Calculated properties

compound & case & theory & remark & result \\
\hline
amorphous Si3N4 with 4.3 NH2 and 4.3 NH per nm² & etch step (*N)2SiF2 + HF(g) + HF(g) → (*N)SiF3 + *NH + HF(g) (HF breaking the Si-N back bond, with a second HF as the proton's relay; once the site has reacted with 1 HF), at the Si that starts bonded to F at 1.59, F at 1.60, N at 1.71 and N at 1.73 Å, whose 1.71 Å bond breaks, 1.16 nm² cell & RPBE//r²SCAN+rVV10 & r2SCAN+rVV10 missed its lab check on barriers; a higher saddle may lie on the way; its edge-sharing tetrahedra may be unusually reactive; one patch of a glass that a learned potential made; one site of one small amorphous model; the surface is metastable, as it has a lower form & transition-state energy (relative to the separated reactants) 0.32 eV; reverse barrier (from the adsorbed products) 1.09 eV \\
hydroxylated (101) surface of α-cristobalite SiO$_{2}$, 4.9 OH nm⁻², all single silanols & reaction O-Zr(NMe2)3* + O3 → O-Zr(NMe2)2(NMeCH2-OOOH)* (oxidant's insertion; following O-H* + Zr(NMe2)4 → O-Zr(NMe2)3* + HNMe2; the grafted Zr is bonded to one O and one OH of the surface), periodic surface cell, 1.63 nm² & r²SCAN+rVV10 & not checked against measurements; a higher saddle may lie on the way; a lower path may exist; a spin crossing wasn't calculated; one determinant describes ozone poorly; other bonds change too; the starting surface has a lower form & transition-state energy (relative to the separated reactants) -0.84 eV; reverse barrier 1.78 eV \\
slab of Si(100)-(2×1) with one NH$_{2}$ and one H bonded to every dimer, NH$_{2}$ lining one side of the row and H the other & etch step (*Si)2(*SiH)Si(NH2) + HCl(g) → (*Si)2(*SiH)SiCl + NH3(g) (HCl replacing NH2), supercell cross-section 1.18 nm² & rev-vdW-DF2//r²SCAN+rVV10 & r2SCAN+rVV10 missed its lab check on barriers; a higher saddle may lie on the way; the saddle covers only a later part of the step & transition-state energy (relative to the separated reactants) -0.50 eV \\